Computed values

[r²SCAN] zirconium monogermanide [Cmcm], dilute Y impurity: solution energy of Y on the Zr site = -1.57 eV, enthalpy of solution of Y substituting for Zr at the solubility limit = 0.23 eV, ΔV per Y-for-Zr substitution = 7.3 Å^3